## HfSi2 (No. 63), freestanding 3.16-nm-thick (010)-oriented thin film, 21 atomic layers, both faces Si-terminated and cut 2.10 Å above the next Hf layer
RPBE on rescaled r2SCAN geometries results
density of states at the Fermi level: 0.283 states/(eV atom)

## amorphous Ta54Si36N10 (a-Ta54Si36N10), melt-quenched
LDA on PBEsol geometries results
remark: a learned potential made the glass
density of states at the Fermi level: 0.48 states/(eV atom)

## TaP (No. 109), freestanding 0.57-nm-thick (001)-oriented thin film, 4 atomic layers, unlike faces with the top one Ta-terminated, with 9 N atoms/nm² adsorbed in an ordered layer on the top face
r²SCAN results
density of states at the Fermi level (per atom of the conductor): 0.870 states/(eV atom)

## amorphous Ir65Ti35 (a-Ir65Ti35), melt-quenched
LDA on PBEsol geometries results
remark: a learned potential made the glass
density of states at the Fermi level: 0.72 states/(eV atom)

## HfN (Fm-3m), randomly placed Cu atoms on Hf sites, 2.9 per 100 lattice sites, or 6% of the Hf sites
LDA on PBEsol geometries results
density of states at the Fermi level: 0.28 states/(eV atom)

## amorphous Mo48Si12N40, melt-quenched
LDA on PBEsol geometries results
remark: a learned potential made the glass
density of states at the Fermi level: 0.47 states/(eV atom)

## Ru (No. 194), random substitution of ruthenium by titanium, 6.2 per 100 lattice sites
r2SCAN on PBEsol geometries results
density of states at the Fermi level: 0.79 states/(eV atom)

## Mo (Im-3m), randomly placed Sb atoms on Mo sites, 3.0 per 100 lattice sites
PBEsol results
density of states at the Fermi level: 0.57 states/(eV atom)

## Al3Sc (No. 221), B atoms dispersed at random in the lattice interstices, 2.9 per 100 lattice sites
LDA on PBEsol geometries results
density of states at the Fermi level: 0.34 states/(eV atom)

## amorphous Ti48Si12O40 (a-Ti48Si12O40), melt-quenched
LDA on PBEsol geometries results
remark: a learned potential made the glass
density of states at the Fermi level: 0.56 states/(eV atom)

## CuAl2 (I4/mcm), free-standing 1.12 nm thick (101) film, 18 atomic layers, both faces Al-terminated and cut 0.34 Å above the next Cu layer, with 4.3 H atoms/nm² adsorbed in an ordered layer on the top face
RPBE on rescaled r2SCAN geometries results
density of states at the Fermi level (per atom of the conductor): 0.367 states/(eV atom)

## Pt2Si (No. 139), freestanding 3.08-nm-thick (001)-oriented thin film, 21 atomic layers, both faces Si-terminated
r²SCAN results
density of states at the Fermi level: 0.215 states/(eV atom)

## Al2Sc (Fd-3m), randomly placed Al vacancies, 5.9 per 100 lattice sites, or 9% of the Al sites
r2SCAN on PBEsol geometries results
density of states at the Fermi level: 0.70 states/(eV atom)

## NbP (No. 109), freestanding 1.84-nm-thick (100)-oriented thin film, 11 atomic layers
r²SCAN results
remark: magnetic here, unlike the bulk, perhaps spuriously; functionals differ widely on its moments
density of states at the Fermi level: 0.252 states/(eV atom)

## amorphous Ti45C30N25 (a-Ti45C30N25), melt-quenched
LDA on PBEsol geometries results
remark: some light atoms bonded to each other; a learned potential made the glass
density of states at the Fermi level: 0.38 states/(eV atom)

## NiSi (No. 62), random substitution of silicon by tin, 6.2 per 100 lattice sites, or 12% of the Si sites
PBEsol results
density of states at the Fermi level: 0.28 states/(eV atom)

## OsSi (No. 221), freestanding [110]-oriented nanowire, 0.97 nm in diameter,, 24 atoms per repeat, as Os12Si12
r²SCAN results
density of states at the Fermi level: 0.304 states/(eV atom)

## Ni (No. 225), freestanding 3-nm-thick (111)-oriented thin film, 15 atomic layers
RPBE on rescaled PBEsol geometries results
density of states at the Fermi level: 1.73 states/(eV atom)

## Ti (No. 194), freestanding 2.32-nm-thick (0001)-oriented thin film, 10 atomic layers
PBEsol on rescaled r2SCAN geometries results
remark: functionals differ widely on its moments
density of states at the Fermi level: 1.20 states/(eV atom)

## NiAl (Pm-3m), randomly placed Sn atoms on Al sites, 25.0 per 100 lattice sites, or 50% of the Al sites
LDA on PBEsol geometries results
remark: the lattice partly rebuilt itself on relaxing; a cell changed shape, which a film might not allow
density of states at the Fermi level: 0.35 states/(eV atom)

## Re (No. 194), freestanding [2-1-10]-oriented nanowire, 0.64 nm in diameter,, 6 atoms per repeat
PBEsol + non-self-consistent spin-orbit coupling on rescaled r2SCAN geometries results
density of states at the Fermi level: 1.12 states/(eV atom)

## Mo3Al (No. 223), freestanding [110]-oriented nanowire, 0.44 nm in diameter,, 7 atoms per repeat, as Al2Mo5
PBEsol on rescaled r2SCAN geometries results
remark: functionals differ widely on its moments
density of states at the Fermi level: 0.773 states/(eV atom)

## Au (No. 225), freestanding [110]-oriented nanowire, 2.3 nm in diameter,, 69 atoms per repeat
RPBE on rescaled r2SCAN geometries results
density of states at the Fermi level: 0.361 states/(eV atom)

## Ta2Si (No. 140), freestanding [100]-oriented nanowire, 0.63 nm in diameter,, 12 atoms per repeat, as Ta8Si4
PBEsol on rescaled r2SCAN geometries results
density of states at the Fermi level: 0.832 states/(eV atom)

## amorphous Ta45Si30C25, melt-quenched
LDA on PBEsol geometries results
remark: some light atoms bonded to each other; a learned potential made the glass
density of states at the Fermi level: 0.39 states/(eV atom)

## TiAl (P4/mmm), free-standing 1.71 nm diameter [110] nanowire, indices of the four-atom cell, 40 atoms per repeat, as Al20Ti20
r²SCAN results
remark: magnetic here, unlike the bulk, perhaps spuriously
density of states at the Fermi level: 0.598 states/(eV atom)

## Al (No. 225), random substitution of aluminum by silver, 5.8 per 100 lattice sites
PBEsol results
density of states at the Fermi level: 0.38 states/(eV atom)

## Ta2N (No. 164), freestanding 1.47-nm-thick (0001)-oriented thin film, 9 atomic layers, both faces Ta-terminated and cut 1.26 Å above the next N layer
PBEsol on rescaled r2SCAN geometries results
density of states at the Fermi level: 0.403 states/(eV atom)